ScZr₂Zn₉ (space group R3̄m)
functional: DFT (r2SCAN)
Fermi-level density of states: 0.44 per eV per atom

Ti₅Ni₄P₄ (space group I4/m)
functional: DFT (r2SCAN)
B0: 195 GPa

Sr₈PdPt₂ (space group C2/m)
functional: DFT (r2SCAN)
elastic stiffness C46: 3.6 GPa

Ag₃PO₄ (silver phosphate) (space group Pmn2₁)
functional: DFT (r2SCAN)
computed minimum vertical gap between the valence and conduction bands: 1.22 eV

IrPd₃Sn₄ (space group Pm)
functional: DFT (r2SCAN)
electron occupation of the 5p subshell per tin atom: 2.5
band center ε_5p − EF of occupied Sn states: -3.51 eV

Tl₃Nd₂HoS₆ (space group C2/m)
functional: r²SCAN+rVV10
energy spacing of the two uppermost valence bands: 1.06 eV

KH₄F₅ (space group I4₁/a)
functional: r²SCAN shifted to the HSE06 gap
lowest photon energy with direct absorption coefficient α_dir ≥ 1 μm⁻¹: 10.02 eV
computed blueshift of the absorption onset from the bandgap: 0.08 eV
lowest photon energy with direct absorption coefficient α_dir ≥ 10 μm⁻¹: 10.69 eV
direct contribution to the absorption coefficient at 589 nm: 0.00 per μm
theoretical maximum power conversion efficiency of a 0.5 μm thick solar cell from direct absorption: 0.0 %

K2InSb (space group Pbcm)
functional: hybrid DFT (HSE06)
computed minimum vertical gap between the valence and conduction bands: 0.18 eV
bandgap calculated with spin–orbit coupling (SOC): 0.12 eV
computed Eg^dir (with SOC): 0.13 eV

NaLi₂IBr₂ (space group Cmc2₁)
functional: DFT (r2SCAN)
r2SCAN band gap without spin-orbit coupling: 4.95 eV

RhPt3B2 (space group Pm)
functional: DFT (r2SCAN)
electron occupation of the 4d subshell per rhodium atom: 8.3
band center ε_4d − EF of occupied Rh states: -2.86 eV
electron occupation of the 5d subshell per platinum atom: 8.9
band center ε_5d − EF of occupied Pt states: -3.99 eV
electron occupation of the 2p subshell per boron atom: 2.5
band center ε_2p − EF of occupied B states: -5.54 eV

Lu5Sn3 (space group P63/mcm)
functional: DFT (r2SCAN)
electron occupation of the 5p subshell per tin atom: 3.1
band center ε_5p − EF of occupied Sn states: -2.47 eV

KAsClF₃ (space group P1̄)
functional: DFT (r2SCAN)
⟨q_Bader⟩(K): 0.90 e
⟨q_Bader⟩(As): 1.97 e
⟨q_Bader⟩(Cl): -0.72 e
⟨q_Bader⟩(F): -0.72 e